Simulation summary

Within HSE, S on C's site next to interstitial F in 4H-SiC (space group P63mc) (4H polytype, charge 0, spin 1/2, on the hexagonal site of C, about Cs symmetry, nucleus: Si with 4 C at 1.87 to 1.89 Å, 3.12 Å from the atom with the most spin, mean of 2 alike) (remark: probably depends on the cell's size; rough, as it's sensitive to the k-mesh; the isotropic part lacks core polarization) is found to have an eigenvalue of A(²⁹Si) closest to zero of -20.5 MHz, an intermediate-magnitude principal value of the ²⁹Si hyperfine tensor of -20.8 MHz and a silicon-29 hyperfine interaction along the principal axis of strongest coupling of -24.9 MHz. Within HSE, the complex formed by substitutional Te and substitutional C in diamond cubic elemental silicon (charge +1, spin 1/2, about C3v symmetry, nucleus: Si with 4 Si at 2.35 to 2.36 Å, 5.51 Å from the atom with the most spin, mean of 3 alike) (remark: sensitive to the k-mesh; the isotropic part lacks core polarization) is found to have an eigenvalue of A(²⁹Si) closest to zero of -9.31 MHz, an intermediate-magnitude principal value of the ²⁹Si hyperfine tensor of -9.69 MHz and a silicon-29 hyperfine interaction along the principal axis of strongest coupling of -14.5 MHz. Al on Si's site next to N on O's site in ZrSiO4 (space group I41/amd) (charge +3, spin 1/2, about C1 symmetry, nucleus: Si with 4 O at 1.62 to 1.64 Å, 3.04 Å from the atom with the most spin) was studied in HSE (remark: the isotropic part lacks core polarization), where its eigenvalue of A(²⁹Si) closest to zero equals 0.47 MHz, its intermediate-magnitude principal value of the ²⁹Si hyperfine tensor equals 0.50 MHz and its silicon-29 hyperfine interaction along the principal axis of strongest coupling equals -0.92 MHz. The complex formed by Zr substituting for Si and N substituting for O in α-quartz silicon(IV) oxide (charge +2, spin 1/2, about C1 symmetry, nucleus: Si with 3 O at 1.58 to 1.69 Å and 1 N at 1.79 Å, 1.79 Å from the atom with the most spin) was studied in HSE (remark: the isotropic part lacks core polarization), where its eigenvalue of A(²⁹Si) closest to zero equals 11.5 MHz, its intermediate-magnitude principal value of the ²⁹Si hyperfine tensor equals 15.8 MHz and its silicon-29 hyperfine interaction along the principal axis of strongest coupling equals 16.9 MHz. Ir substituting for Si in beta-trisilicon tetranitride (charge -2, spin 1/2, about C1 symmetry, nucleus: Si with 4 N at 1.64 to 1.76 Å, 3.14 Å from the atom with the most spin) was studied in HSE (remark: the ground state is unsure; the isotropic part lacks core polarization), where its eigenvalue of A(²⁹Si) closest to zero equals 7.02 MHz, its intermediate-magnitude principal value of the ²⁹Si hyperfine tensor equals 9.44 MHz and its silicon-29 hyperfine interaction along the principal axis of strongest coupling equals 10.4 MHz. Within HSE, the complex formed by Si substituting for La and N substituting for O in A-lanthanum(III) oxide (charge +1, spin 1/2, on the O site with 6 La at a mean 2.73 Å, about Cs symmetry, nucleus: Si with 4 O at 1.65 to 1.68 Å, part of the defect, 3.62 Å from the atom with the most spin) (remark: this charge is never the stable one; the isotropic part lacks core polarization) is found to have an eigenvalue of A(²⁹Si) closest to zero of 0.13 MHz, an intermediate-magnitude principal value of the ²⁹Si hyperfine tensor of 1.18 MHz and a silicon-29 hyperfine interaction along the principal axis of strongest coupling of 1.27 MHz. Within HSE, the complex formed by an O vacancy and B substituting for Si in hafnium(IV) silicate (space group I41/amd, #141) (charge +2, spin 1/2, about Cs symmetry, nucleus: Si with 4 O at 1.62 to 1.63 Å, 3.34 Å from the atom with the most spin, mean of 2 alike) (remark: the isotropic part lacks core polarization) is found to have an eigenvalue of A(²⁹Si) closest to zero of 1.72 MHz, an intermediate-magnitude principal value of the ²⁹Si hyperfine tensor of 2.64 MHz and a silicon-29 hyperfine interaction along the principal axis of strongest coupling of 2.82 MHz. Within HSE, interstitial vanadium in zinc blende Si0.5Ge0.5 (space group F-43m, #216) (an ordered alloy, charge +1, spin 2, about Td symmetry, nucleus: Si with 4 Ge at 2.40 Å, 6.06 Å from the atom with the most spin, mean of 12 alike) (remark: the ground state is unsure; a mean over unlike nuclei or directions; the isotropic part lacks core polarization) is found to have an eigenvalue of A(²⁹Si) closest to zero of -1.62 MHz, an intermediate-magnitude principal value of the ²⁹Si hyperfine tensor of -1.65 MHz and a silicon-29 hyperfine interaction along the principal axis of strongest coupling of -2.05 MHz.